First-principles data

| formula | space group | system | theory | result |
|---|---|---|---|---|
| TaNbO5 | Pm | +2% biaxial strain in the (001) plane | DFT-PBEsol | a 3.917 Å; unit cell dimension b 3.933 Å; c 6.721 Å; calculated density 5.931 g cm⁻³; ⟨dNN⟩ 1.946 Å; minimum first-shell coordination distance d_min of Ta 1.929 Å |
| In2PI | P3m1 | +0.8% biaxial strain in the (0001) plane | PBE+D3(BJ) | a 4.124 Å; c 23.61 Å; calculated density 5.551 g cm⁻³; ⟨dNN⟩ 2.868 Å; minimum first-shell coordination distance d_min of I 3.077 Å; first-shell I bond distance (max.) 3.171 Å |
| HfTiCr4 | P-3m1 | - | DFT-PBE | a 4.969 Å; c 7.939 Å |
| KNiPS4 | P42/mnm | - | DFT-r2SCAN | a 8.280 Å; c 10.83 Å; calculated density 2.299 g cm⁻³; ⟨dNN⟩ 2.245 Å; minimum first-shell coordination distance d_min of P 2.035 Å; first-shell P bond distance (max.) 2.038 Å |